Simulation summary

r2SCAN+rVV10 gives a surface Ga atom (bonded to 5 O; 1.7 Å below the adsorbate-free surface's top heavy atom) beside reacted AlMe3 (split into C2H6Al (on Ga and O) and CH3 (on Ga)) on β-Ga₂O₃ (010) surface without adsorbates (adsorbate coverage of 0.73 per nm²) (remark: the surface is metastable, as it has a lower form; other products may be lower) a smallest bond length d(Ga–O) of 1.83 angstrom and a maximum bond distance r_max(Ga–O) of 2.12 angstrom.